Computed values

copper manganese sulfide CuMn₂S₄ (No. 227), under 1.5 GPa / r²SCAN / V/N: 17.0 Å³/atom